Simulation summary

When nickel incorporated on the titanium sublattice in rutile titanium dioxide (P4<sub>2</sub>/mnm, #136) (charge -2, spin 1, about D2h symmetry, nucleus: Ti with 6 O at 1.87 to 2.00 Å, 3.54 Å from the atom with the most spin, mean of 4 alike) is calculated with hybrid DFT (HSE06) (remark: not checked against measurements), the C<sub>Q</sub>(⁴⁷Ti) is -24.0 MHz and the EFG asymmetry parameter η is 0.47.